First-principles data

Within transition-state theory on r2SCAN+rVV10, one NH3 molecule in a-SiO2 (normal density, bond-switching model) (at one cell's bottleneck, in a ring of 7 Si and 7 O atoms, centred 2.33 Å from the nearest atom of the undisturbed glass, closest contact H to O 1.99 Å) (remark: not checked against measurements; the glass is a bond-switching model; may hold only below about 10^1 Pa; uncertain by an order of magnitude or more; a real film may be far more permeable) is found to have a log₁₀ gas permeability in mol·m/(m²·s·Pa), that cell, dilute limit, 25 °C of -25.4.